Computed values

* CoTaHf₂ (#123): r²SCAN DOS at E_F 0.78 per eV per atom
* CuRhBa₂ (#38): r²SCAN DOS at E_F 0.24 per eV per atom